Simulation summary

r2SCAN+rVV10 gives C$_{15}$H$_{17}$N$_5$O$_2$ [P-1] a hole effective mass at 16° from the b axis of 3.5 m0 and a hole effective mass m$_h$* at 13° from [100] of 24 m0.